First-principles data

## CuPt-ordered InAlP2 (No. 160), -1% [0001] uniaxial strain
r2SCAN meta-GGA results
total energy per atom referenced to zero strain: 0.997 meV atom⁻¹
axial stress under uniaxial loading (tensile positive): -1.373 GPa

## PtAg (No. 164)
r2SCAN meta-GGA results
electron-phonon resistivity at 300 K: 6.8 μΩ cm